4H-silicon carbide, C(Si)-Mg(Si) pair, 4H polytype, charge -1, spin 1/2, on the quasi-cubic site of Si and the quasi-cubic site of Si, about C1 symmetry, nucleus: C with 3 Si at 1.82 to 1.83 Å and 1 Mg at 2.08 Å, 3.42 Å from the atom with the most spin by DD-PBE0 on HSE06 geometries => net spin within the atom's Voronoi cell 0.027 electrons
silicon-I, Zn(Si)-Ni(i) pair, charge -1, spin 1/2, about Cs symmetry, nucleus: Si with 1 Ni at 2.32 Å, 3 Si at 2.33 to 2.36 Å and 1 Zn at 2.52 Å, 2.32 Å from the atom with the most spin, mean of 2 alike by PBEsol on HSE06 geometries => net spin within the atom's Voronoi cell 0.106 electrons
anatase TiO2 in I41/amd, Co on Ti's site, charge -2, spin 3/2, about C2 symmetry, nucleus: Ti with 6 O at 1.83 to 2.00 Å, 3.76 Å from the atom with the most spin, mean of 2 alike by PBEsol on HSE06 geometries (remark: another electronic state than HSE06's) => net spin within the atom's Voronoi cell 0.017 electrons
β-silicon nitride in P63/m, point defect Cd(Si), charge -1, spin 1/2, about Cs symmetry, nucleus: Si with 4 N at 1.72 to 1.73 Å, 1.73 Å from the atom with the most spin, the lower in isotropic coupling's size of 2 such by PBEsol on HSE06 geometries => net spin within the atom's Voronoi cell 0.009 electrons
ferroelectric orthorhombic hafnium oxide, Sr(Hf)-Sr(Hf) pair, charge -1, spin 1/2, about C1 symmetry, nucleus: Hf with 7 O at 2.02 to 2.29 Å, 3.99 Å from the atom with the most spin by PBEsol on HSE06 geometries (remark: the electron may be partly the host's own) => net spin within the atom's Voronoi cell 0.012 electrons
diamond-cubic Ge in Fd-3m, interstitial Zn, at the measured lattice, charge +1, spin 1/2, about Td symmetry, nucleus: Ge with 4 Ge at 2.45 Å, 7.36 Å from the atom with the most spin, mean of 4 alike by HSE06 hybrid DFT (remark: probably depends on the cell's size) => net spin within the atom's Voronoi cell 0.001 electrons
HZO in Pc, Al(Hf)-Ti(Hf) pair, polar orthorhombic phase, Hf and Zr in alternate (001) planes, charge -2, spin 1/2, about C1 symmetry, nucleus: Hf with 7 O at 2.01 to 2.32 Å, 3.77 Å from the atom with the most spin by r2SCAN on HSE06 geometries => net spin within the atom's Voronoi cell 0.002 electrons
wurtzite aluminum nitride, Y(Al)-V(N) pair, charge 0, spin 1/2, about Cs symmetry, nucleus: Al with 3 N at 1.86 to 1.93 Å, 2.98 Å from the atom with the most spin, mean of 2 alike by HSE06 hybrid DFT => net spin within the atom's Voronoi cell 0.083 electrons, s-orbital spin population in the atom's PAW sphere 0.003 electrons, site-projected net spin of p character (PAW sphere) 0.010 electrons, integrated d spin density inside the atomic PAW sphere 0.007 electrons
hexagonal La2O3 in P-3m1, Hf on La's site next to Sr on La's site, charge +1, spin 1/2, about C1 symmetry, nucleus: La with 7 O at 2.34 to 2.80 Å, 2.8 Å from the atom with the most spin by r2SCAN on HSE06 geometries (remark: a lower, rearranged state exists) => net spin within the atom's Voronoi cell -0.007 electrons
wurtzite GaN in P63mc, Cd on Ga's site next to Mg on Ga's site, charge 0, spin 1, about Cs symmetry, nucleus: Cd with 4 N at 2.12 to 2.21 Å, part of the defect, 2.21 Å from the atom with the most spin by DD-PBE0 on HSE06 geometries => net spin within the atom's Voronoi cell 0.080 electrons
C-type yttrium oxide, N(O)-N(O) pair, charge +3, spin 1/2, about C1 symmetry, nucleus: Y with 4 O at 2.15 to 2.19 Å and 2 N at 2.42 Å, 2.42 Å from the atom with the most spin by PBEsol on HSE06 geometries => net spin within the atom's Voronoi cell 0.055 electrons
alpha-quartz silica, point defect Hg(Si), charge -1, spin 1/2, about C2 symmetry, nucleus: Si with 4 O at 1.60 to 1.62 Å, 6.23 Å from the atom with the most spin, mean of 2 alike by r2SCAN on HSE06 geometries => net spin within the atom's Voronoi cell 0.001 electrons
cubic diamond (carbon), Be(C)-Be(C) pair, charge +1, spin 1/2, about Cs symmetry, nucleus: C with 4 C at 1.54 Å, 2.45 Å from the atom with the most spin, mean of 2 alike by r2SCAN on HSE06 geometries => net spin within the atom's Voronoi cell 0.029 electrons
tetragonal SrTiO3 in I4/mcm, Mo on Ti's site, charge -1, spin 3/2, about C4h symmetry, nucleus: Mo with 6 O at 2.02 Å, part of the defect and with the most spin by HSE06 hybrid DFT (remark: some of the distortion may be the host's own) => net spin within the atom's Voronoi cell 1.871 electrons, s-orbital spin population in the atom's PAW sphere 0.007 electrons, site-projected net spin of p character (PAW sphere) -0.001 electrons, integrated d spin density inside the atomic PAW sphere 1.724 electrons, f component of the site's PAW-sphere spin magnetisation 0.002 electrons
HfSiO4 in I41/amd, vanadium (V, which isn't a vacancy) on Hf's site, charge -1, spin 1, about Cs symmetry, nucleus: Si with 4 O at 1.62 to 1.63 Å, 2.85 Å from the atom with the most spin by HSE06 hybrid DFT => net spin within the atom's Voronoi cell 0.000 electrons
cassiterite (tin dioxide), Ga(Sn)-Zn(Sn) pair, charge -2, spin 1/2, about Cs symmetry, nucleus: Sn with 6 O at 2.05 to 2.09 Å, 3.63 Å from the atom with the most spin by PBEsol on HSE06 geometries => net spin within the atom's Voronoi cell -0.001 electrons
baddeleyite (zirconia), Sc(Zr)-Ta(Zr) pair, charge -1, spin 1/2, about C1 symmetry, nucleus: Zr with 7 O at 2.05 to 2.28 Å, 3.45 Å from the atom with the most spin by DD-PBE0 on HSE06 geometries => net spin within the atom's Voronoi cell 0.013 electrons